{"formula": "AlEt3 adsorbed on Si0.5Ge0.5(100)-(2×1), with one H on each dimer atom", "case": "non-dissociative adsorption, θ = 0.82 nm⁻²", "xc": "r2SCAN+rVV10", "remark": "not checked against measurements; one random arrangement of the alloy; counts from the monomer, though the vapour can be largely dimers; at best metastable, as a reacted form is lower in r2SCAN+rVV10", "ΔE_ads (negative means binding) [eV]": -0.73}
{"formula": "low-density a-InGaZnO4 (ρ = 5.53 g/cm³)", "case": "O atom (bonded to 1 Ga and 2 Zn; 3.28 Å from the defect) at an O vacancy (charge +2; the missing O was bonded to 1 Ga and 2 Zn; nearest metals Zn at 2.2 Å, Ga at 2.3 Å, Zn at 2.5 Å, Zn at 3.1 Å and Ga at 3.7 Å)", "xc": "LAK on r2SCAN geometries", "remark": "such values missed their lab check; a learned potential made the glass", "¹⁷O quadrupole coupling C_Q (eQV_zz/h) [MHz]": 4.62}